Relaxed structures from a DFT study of W on C's site at the 30° Shockley partial in C (Fd-3m)

They can include metastable forms and reference structures, such as a clean host or a free molecule. Learned potentials proposed many of the starting structures, and made any amorphous part.

The defect in the dipole's cell (C575W, charge +1, net moment 1 μB), relaxed in r2SCAN:
576
Lattice="13.4648 -12.3769 0.6472 12.7765 12.3769 -0.4994 0 0 10.0687" pbc="T T T"
C 7.862 4.341 -0.151
C 7.864 5.895 -0.162
C 10.814 3.852 -0.055
C 16.618 4.392 -0.08
C 16.609 5.922 -0.088
C 9.334 6.425 -0.1
C 18.054 6.439 -0.13
C 9.351 7.982 -0.078
C 9.402 1.781 -0.024
C 13.772 1.806 0.007
C 10.847 2.311 -0.018
C 15.207 2.329 -0.018
C 15.178 3.868 -0.047
C 12.267 4.371 -0.044
C 12.258 5.912 -0.049
C 13.712 6.426 -0.047
C 13.723 7.965 -0.029
C 10.83 8.489 -0.027
C 15.172 8.476 -0.04
C 10.895 10.036 0.041
C 15.197 10.014 -0.002
C 8.115 -0.291 0.132
C 9.507 0.238 0.074
C 12.351 10.551 0.053
C 8.14 -1.851 0.204
C 18.376 -4.366 0.307
C 6.735 -3.936 0.311
C 6.734 -2.451 0.302
C 5.28 -4.423 0.374
C 19.855 -3.843 0.384
C 19.862 -2.258 0.365
C 3.853 -1.856 0.471
C 21.401 -1.752 0.632
C 3.886 -0.279 0.563
C 2.506 0.254 0.628
C 2.629 1.818 0.745
C 25.89 -0.255 0.776
C 24.474 0.281 0.814
C 4.129 2.317 0.806
C 21.515 -0.197 0.881
C 4.159 3.862 0.865
C 21.67 2.407 0.997
C 21.682 3.926 1.01
C 5.643 4.354 0.979
C 20.232 1.918 1.111
C 8.609 3.835 1.143
C 18.786 4.422 1.106
C 18.781 5.94 1.104
C 7.123 6.437 1.05
C 6.026 -0.435 1.202
C 7.182 1.743 1.156
C 15.944 1.821 1.24
C 8.639 2.291 1.189
C 17.371 2.355 1.194
C 13.002 3.859 1.223
C 17.348 3.89 1.165
C 10.072 4.364 1.182
C 14.447 4.377 1.212
C 10.065 5.912 1.175
C 14.438 5.914 1.205
C 11.529 6.426 1.206
C 15.884 6.43 1.184
C 11.544 7.97 1.229
C 15.89 7.96 1.196
C 13.007 8.484 1.243
C 14.571 -0.25 1.324
C 18.892 -0.195 1.301
C 11.654 0.255 1.329
C 16.002 0.276 1.294
C 11.591 1.797 1.264
C 13.033 2.318 1.254
C 13.049 10.028 1.291
C 14.5 10.542 1.288
C 11.756 -10.528 1.392
C 13.21 -10.019 1.391
C 13.24 -8.477 1.431
C 14.701 -7.97 1.447
C 11.785 -4.37 1.448
C 13.229 -3.854 1.437
C 13.192 -2.313 1.402
C 10.284 -1.812 1.414
C 14.631 -1.795 1.391
C 10.225 -0.27 1.357
C 7.346 0.203 1.351
C 10.351 -7.948 1.472
C 10.352 -6.418 1.48
C 14.71 -6.426 1.464
C 11.799 -5.906 1.459
C 16.173 -5.918 1.494
C 16.162 -4.369 1.481
C 8.884 -3.877 1.494
C 17.626 -3.848 1.52
C 8.858 -2.341 1.462
C 17.592 -2.297 1.465
C 19.056 -1.745 1.502
C 20.216 0.445 1.461
C 19.117 -6.456 1.621
C 7.455 -5.928 1.558
C 7.449 -4.41 1.555
C 6.009 -1.906 1.55
C 20.597 -4.368 1.692
C 4.558 -3.911 1.657
C 4.574 -2.389 1.673
C 22.081 -3.866 1.81
C 4.738 0.215 1.796
C 22.121 -2.315 1.88
C 23.627 -1.811 1.941
C 1.788 -0.267 1.87
C 0.371 0.265 1.908
C 23.745 -0.245 2.052
C 22.361 0.29 2.113
C 4.864 1.765 2.06
C 22.391 1.869 2.201
C 6.385 2.245 2.304
C 6.384 3.819 2.287
C 20.958 4.436 2.291
C 7.857 5.914 2.344
C 18.091 1.865 2.448
C 19.502 2.463 2.356
C 19.501 3.948 2.35
C 7.859 4.348 2.359
C 16.619 4.395 2.435
C 16.61 5.924 2.428
C 9.328 6.43 2.414
C 18.056 6.44 2.387
C 9.341 7.986 2.437
C 18.114 0.302 2.513
C 9.394 1.778 2.495
C 13.773 1.807 2.521
C 10.844 2.308 2.5
C 15.208 2.33 2.497
C 10.812 3.851 2.461
C 15.179 3.869 2.468
C 12.266 4.37 2.473
C 12.258 5.912 2.467
C 13.713 6.427 2.47
C 13.724 7.967 2.487
C 10.818 8.491 2.488
C 15.177 8.478 2.476
C 10.859 10.037 2.543
C 15.211 10.019 2.513
C 13.915 -10.544 2.635
C 12.451 -1.8 2.647
C 12.399 -0.256 2.594
C 16.721 -0.232 2.574
C 9.467 0.239 2.604
C 13.829 0.264 2.572
C 12.332 10.552 2.564
C 11.051 -10.004 2.676
C 15.387 -10.032 2.658
C 11.07 -8.466 2.71
C 15.422 -8.489 2.706
C 12.52 -7.959 2.7
C 12.526 -6.42 2.713
C 13.979 -5.91 2.716
C 9.615 -4.381 2.74
C 13.965 -4.369 2.705
C 11.053 -3.86 2.707
C 15.417 -3.854 2.714
C 11.02 -2.321 2.673
C 15.376 -2.31 2.67
C 8.117 -1.832 2.726
C 16.822 -1.781 2.67
C 8.024 -0.3 2.66
C 16.897 -7.988 2.755
C 8.182 -6.427 2.793
C 16.907 -6.436 2.772
C 9.626 -5.91 2.751
C 18.379 -5.927 2.839
C 18.375 -4.361 2.82
C 6.716 -3.893 2.832
C 6.701 -2.35 2.824
C 5.277 -4.414 2.892
C 19.852 -3.832 2.894
C 19.856 -2.258 2.863
C 3.888 -1.855 2.985
C 21.397 -1.77 3.123
C 3.991 -0.299 3.067
C 2.553 0.249 3.127
C 20.266 0.442 3.168
C 25.872 -0.256 3.299
C 21.58 -0.213 3.327
C 24.452 0.276 3.336
C 2.64 1.813 3.255
C 4.133 2.309 3.317
C 4.162 3.859 3.377
C 20.254 1.915 3.534
C 21.677 2.408 3.49
C 21.685 3.927 3.519
C 5.642 4.352 3.493
C 18.785 4.424 3.632
C 18.781 5.941 3.628
C 7.119 6.435 3.564
C 18.953 -0.18 3.741
C 7.16 1.735 3.681
C 8.632 2.283 3.704
C 17.364 2.367 3.707
C 8.606 3.829 3.655
C 13.002 3.859 3.739
C 17.345 3.896 3.683
C 10.07 4.36 3.697
C 14.447 4.377 3.728
C 10.065 5.909 3.688
C 14.437 5.913 3.722
C 11.528 6.425 3.72
C 15.883 6.429 3.702
C 11.542 7.97 3.741
C 15.888 7.958 3.715
C 14.561 -0.247 3.844
C 11.658 0.255 3.838
C 15.986 0.28 3.814
C 11.593 1.798 3.779
C 15.939 1.826 3.758
C 13.034 2.319 3.77
C 13.005 8.483 3.756
C 13.044 10.027 3.798
C 14.501 10.542 3.797
C 11.748 -10.532 3.91
C 13.206 -10.02 3.909
C 13.237 -8.478 3.949
C 13.186 -2.313 3.915
C 10.286 -1.812 3.926
C 14.62 -1.794 3.901
C 10.232 -0.269 3.865
C 7.269 0.201 3.935
C 14.7 -7.97 3.964
C 10.351 -7.948 3.986
C 10.353 -6.418 3.996
C 14.708 -6.426 3.98
C 11.798 -5.906 3.976
C 16.172 -5.917 4.01
C 11.784 -4.37 3.965
C 16.159 -4.367 3.995
C 8.885 -3.877 4.005
C 13.227 -3.855 3.953
C 17.621 -3.844 4.03
C 8.86 -2.341 3.974
C 17.578 -2.288 3.969
C 19.048 -1.724 3.97
C 19.114 -6.458 4.134
C 7.455 -5.927 4.068
C 7.449 -4.41 4.062
C 20.589 -4.367 4.207
C 4.553 -3.915 4.18
C 4.564 -2.396 4.21
C 5.983 -1.903 4.161
C 22.072 -3.866 4.333
C 22.108 -2.312 4.391
C 1.797 -0.268 4.373
C 4.658 0.22 4.378
C 0.379 0.264 4.411
C 23.608 -1.808 4.458
C 5.969 -0.432 4.525
C 23.696 -0.24 4.582
C 22.257 0.312 4.635
C 4.842 1.773 4.588
C 22.356 1.869 4.716
C 6.376 2.254 4.823
C 6.38 3.816 4.803
C 20.96 4.428 4.805
C 7.863 5.885 4.849
C 18.101 1.871 4.944
C 19.533 2.367 4.866
C 19.521 3.908 4.862
C 7.862 4.336 4.868
C 16.609 5.922 4.946
C 9.332 6.419 4.928
C 18.054 6.44 4.904
C 9.346 7.975 4.949
C 18.176 0.365 4.991
C 9.402 1.781 5.009
C 13.771 1.807 5.04
C 10.847 2.311 5.015
C 15.205 2.331 5.014
C 10.814 3.852 4.978
C 15.177 3.869 4.986
C 12.267 4.37 4.99
C 16.617 4.394 4.953
C 12.258 5.912 4.983
C 13.711 6.426 4.987
C 13.721 7.965 5.004
C 10.823 8.488 5.001
C 15.171 8.476 4.993
C 15.196 10.014 5.03
C 13.918 -10.545 5.147
C 12.392 -0.257 5.113
C 16.74 -0.22 5.068
C 9.507 0.238 5.108
C 13.823 0.264 5.091
C 10.872 10.035 5.05
C 12.341 10.552 5.073
C 11.037 -10.009 5.192
C 15.389 -10.035 5.171
C 11.065 -8.469 5.226
C 15.422 -8.492 5.221
C 12.518 -7.961 5.217
C 12.524 -6.421 5.23
C 13.978 -5.911 5.233
C 13.963 -4.369 5.221
C 11.052 -3.859 5.224
C 15.413 -3.853 5.228
C 11.018 -2.32 5.191
C 15.357 -2.305 5.173
C 8.14 -1.85 5.239
C 12.45 -1.8 5.165
C 16.782 -1.776 5.162
C 8.115 -0.291 5.166
C 16.896 -7.993 5.27
C 8.18 -6.426 5.309
C 16.904 -6.441 5.287
C 9.625 -5.91 5.268
C 9.613 -4.379 5.257
C 18.361 -4.37 5.334
C 6.735 -3.936 5.345
C 6.734 -2.451 5.337
C 19.792 -2.238 5.337
C 18.374 -5.937 5.354
C 5.28 -4.423 5.408
C 19.823 -3.853 5.405
C 3.853 -1.856 5.504
C 3.885 -0.28 5.596
C 21.398 -1.737 5.654
C 2.505 0.253 5.661
C 25.885 -0.256 5.802
C 24.469 0.279 5.838
C 2.627 1.815 5.778
C 4.126 2.313 5.839
C 21.514 -0.191 5.911
C 4.155 3.854 5.897
C 21.668 2.408 6.023
C 21.681 3.927 6.04
C 5.638 4.342 6.01
C 20.23 1.922 6.144
C 18.786 4.422 6.141
C 18.781 5.94 6.139
C 7.133 6.378 6.062
C 6.025 -0.435 6.236
C 7.182 1.742 6.189
C 8.639 2.29 6.221
C 17.367 2.361 6.225
C 8.61 3.833 6.174
C 17.347 3.892 6.199
C 10.072 4.361 6.215
C 14.447 4.377 6.247
C 10.067 5.909 6.207
C 14.437 5.914 6.24
C 11.529 6.426 6.238
C 15.884 6.429 6.219
C 15.89 7.96 6.23
C 18.824 -1.578 6.317
C 18.83 -0.11 6.264
C 15.994 0.283 6.326
C 11.592 1.798 6.298
C 15.941 1.825 6.274
C 13.033 2.318 6.289
C 13.002 3.859 6.258
C 11.544 7.971 6.26
C 13.006 8.484 6.274
C 13.044 10.028 6.318
C 14.498 10.541 6.318
C 11.753 -10.53 6.421
C 13.208 -10.021 6.422
C 13.19 -2.312 6.435
C 10.285 -1.812 6.449
C 14.627 -1.792 6.422
C 10.225 -0.269 6.392
C 14.567 -0.247 6.357
C 7.346 0.203 6.385
C 11.655 0.255 6.364
C 13.238 -8.478 6.464
C 14.699 -7.973 6.48
C 10.351 -7.948 6.504
C 10.352 -6.418 6.513
C 14.707 -6.428 6.497
C 11.799 -5.906 6.493
C 16.169 -5.923 6.527
C 11.785 -4.369 6.483
C 16.156 -4.37 6.514
C 8.885 -3.877 6.529
C 13.229 -3.854 6.471
C 17.617 -3.851 6.545
C 8.859 -2.341 6.497
C 17.51 -2.274 6.456
C 20.208 0.445 6.48
C 19.109 -6.48 6.649
C 7.455 -5.927 6.592
C 7.449 -4.41 6.589
C 6.009 -1.906 6.585
C 20.599 -4.47 6.726
C 4.557 -3.911 6.692
C 4.573 -2.389 6.707
C 4.737 0.214 6.83
C 22.1 -3.899 6.856
C 22.184 -2.324 6.907
C 1.786 -0.268 6.902
C 0.369 0.264 6.939
C 23.658 -1.804 6.971
C 23.756 -0.232 7.081
C 22.382 0.329 7.139
C 4.863 1.763 7.094
C 22.399 1.887 7.226
C 6.384 2.242 7.339
C 6.384 3.813 7.323
C 20.958 4.436 7.324
C 19.502 2.463 7.392
C 19.502 3.949 7.385
C 7.863 4.338 7.396
C 7.866 5.89 7.383
C 18.056 6.439 7.422
C 18.104 0.323 7.547
C 9.394 1.78 7.53
C 18.088 1.872 7.487
C 10.845 2.308 7.535
C 15.209 2.33 7.534
C 10.813 3.851 7.496
C 15.18 3.868 7.504
C 12.267 4.37 7.508
C 16.62 4.392 7.472
C 12.258 5.912 7.501
C 16.61 5.922 7.464
C 9.335 6.419 7.451
C 13.713 6.427 7.504
C 9.356 7.975 7.479
C 13.724 7.967 7.521
C 10.829 8.49 7.524
C 15.177 8.478 7.51
C 15.209 10.019 7.546
W 20.077 -2.274 7.582
C 12.4 -0.256 7.63
C 16.715 -0.224 7.611
C 9.467 0.24 7.639
C 13.831 0.264 7.609
C 13.774 1.807 7.558
C 10.881 10.038 7.586
C 12.342 10.552 7.598
C 13.913 -10.546 7.668
C 11.056 -9.996 7.707
C 15.383 -10.036 7.691
C 11.073 -8.462 7.743
C 15.418 -8.497 7.74
C 12.522 -7.957 7.734
C 12.527 -6.419 7.747
C 13.966 -4.368 7.74
C 11.054 -3.859 7.742
C 11.021 -2.321 7.709
C 15.371 -2.307 7.709
C 12.455 -1.8 7.684
C 16.806 -1.773 7.706
C 8.024 -0.299 7.695
C 16.888 -8.002 7.789
C 16.894 -6.46 7.806
C 8.182 -6.427 7.827
C 9.627 -5.91 7.785
C 13.979 -5.91 7.75
C 9.615 -4.38 7.775
C 15.418 -3.853 7.751
C 8.118 -1.832 7.761
C 18.352 -5.972 7.872
C 5.277 -4.414 7.926
C 18.35 -4.43 7.866
C 6.716 -3.894 7.867
C 6.701 -2.35 7.858
C 19.838 -4.125 7.967
C 3.887 -1.856 8.019
C 3.99 -0.3 8.101
C 2.552 0.248 8.161
C 20.28 0.436 8.21
C 21.689 -1.604 8.31
C 25.878 -0.254 8.333
C 2.639 1.811 8.29
C 21.664 -0.129 8.395
C 24.463 0.282 8.374
C 4.132 2.306 8.353
C 4.159 3.853 8.413
C 21.682 2.414 8.528
C 5.642 4.344 8.532
C 20.257 1.915 8.568
C 21.686 3.929 8.554
C 7.136 6.399 8.623
C 7.16 1.735 8.717
C 8.633 2.284 8.742
C 8.606 3.831 8.696
C 17.348 3.89 8.724
C 10.071 4.36 8.734
C 18.786 4.422 8.669
C 10.067 5.908 8.727
C 18.781 5.94 8.663
C 15.883 6.428 8.737
C 15.888 7.958 8.749
C 18.953 -0.187 8.791
C 11.593 1.798 8.814
C 15.942 1.822 8.799
C 13.034 2.318 8.806
C 17.369 2.357 8.753
C 13.002 3.859 8.775
C 14.448 4.377 8.764
C 14.437 5.913 8.757
C 11.53 6.425 8.757
C 11.547 7.97 8.78
C 13.009 8.483 8.793
C 13.049 10.027 8.838
C 14.502 10.542 8.833
C 11.75 -10.527 8.945
C 13.207 -10.019 8.944
C 14.63 -1.794 8.946
C 10.232 -0.268 8.9
C 14.567 -0.249 8.885
C 11.659 0.255 8.873
C 15.994 0.277 8.858
C 13.238 -8.477 8.983
C 14.699 -7.972 8.999
C 10.354 -7.946 9.021
C 10.354 -6.417 9.031
C 14.708 -6.428 9.016
C 11.8 -5.905 9.011
C 16.169 -5.923 9.046
C 11.786 -4.369 9
C 16.16 -4.372 9.034
C 8.885 -3.877 9.04
C 13.23 -3.854 8.989
C 8.861 -2.341 9.008
C 13.192 -2.313 8.955
C 17.581 -2.298 9.021
C 10.287 -1.812 8.961
C 7.269 0.202 8.97
C 7.455 -5.928 9.102
C 7.45 -4.411 9.096
C 17.624 -3.859 9.075
C 19.01 -1.716 9.114
C 19.114 -6.476 9.178
C 4.553 -3.915 9.214
C 4.563 -2.396 9.244
C 5.983 -1.902 9.195
C 20.604 -4.428 9.272
C 22.095 -3.87 9.368
C 1.799 -0.268 9.409
C 4.658 0.22 9.414
C 0.381 0.265 9.448
C 22.205 -2.291 9.492
C 23.667 -1.806 9.534
C 5.969 -0.432 9.559
C 23.72 -0.229 9.633
C 4.842 1.773 9.624
C 22.288 0.352 9.696
C 22.369 1.887 9.764
C 6.381 3.818 9.843
C 20.961 4.427 9.842
C 6.378 2.254 9.861
C 19.536 2.36 9.906
C 19.521 3.905 9.898
C 18.113 1.848 10.002
C 12.394 -0.257 10.149
C 16.76 -0.236 10.116
C 13.825 0.263 10.127
C 18.202 0.319 10.066
C 13.919 -10.544 10.183
C 11.044 -9.999 10.232
C 15.389 -10.034 10.207
C 11.018 -2.32 10.226
C 15.377 -2.309 10.227
C 12.452 -1.8 10.201
C 16.821 -1.784 10.229
C 11.069 -8.464 10.263
C 15.423 -8.491 10.256
C 12.52 -7.958 10.252
C 16.897 -7.992 10.306
C 8.18 -6.427 10.345
C 12.526 -6.42 10.265
C 16.907 -6.44 10.324
C 9.625 -5.911 10.303
C 13.979 -5.91 10.268
C 9.613 -4.38 10.292
C 13.966 -4.369 10.258
C 11.052 -3.859 10.259
C 15.418 -3.854 10.269
C 18.379 -5.933 10.393
